DFT results

Q: What does DFT (r2SCAN) give for an O atom (bonded to 1 In, 1 Ga and 2 Zn; 3.76 Å from the defect) at interstitial H (charge -1; as H on metal; nearest metals Ga at 1.6 Å, Ga at 3.3 Å, Zn at 3.5 Å, Zn at 3.5 Å and Ga at 3.6 Å) in a-InGaZnO4 (low density, 4.75 g/cc) (remark: such values missed their lab check; a learned potential made the glass; usually not the lowest form at this charge; includes a lasting rearrangement of the glass)?
A: The ¹⁷O quadrupolar coupling constant C_Q is 2.22 MHz and the EFG tensor asymmetry is 0.61.